Simulation summary

Formula	Symmetry	System	Method	Remark	Result	experiment
CuPt-ordered In2AsSb	-	+1.2% shear strain between [1-100] and [11-20]	DFT-LDA	-	total energy per atom referenced to zero strain 0.332 meV/atom; σ_shear 0.271 GPa	-
wurtzite aluminum phosphide	P63mc, no. 186	+2.25% shear strain between [11-20] and [0001]	HSE	-	theoretical bandgap energy 2.7 eV	unstrained AlP (F-43m): band gap 2.45 eV (300 K)
intermetallic IrCu2Al3	Fmm2, no. 42	at 1.5 GPa	PET-MAD-S 1.6 (machine-learned potential)	-	volume per atom 14 Å^3/atom	-
Rb2ClI	R-3m, no. 166	-	MACE-MPA-0 (machine-learned potential)	-	ΔEf -1.8 eV per atom	-
BaCo2CN	Fmmm, no. 69	+3% biaxial strain in the (001) plane, other dimensions held	DFT-LDA	-	DOS near EF (about ±0.2 eV) 0.578 states/eV per atom	-
titanium tantalum silicide Ti3TaSi8	Cm, no. 8	-	GGA-PBE	-	ΔEf -0.5 eV per atom	-
In2PAs	P-4m2, no. 115	-2% uniaxial strain along [001]	DFT-LDA	without LO-TO splitting	top zone-centre optical mode 309 1/cm	-
K3Sb	P63/mmc	+2% biaxial strain in the (0001) plane	DFT-LDA	-	total energy per atom referenced to zero strain 3.678 meV/atom; average in-plane stress (tensile positive) 0.709 GPa	-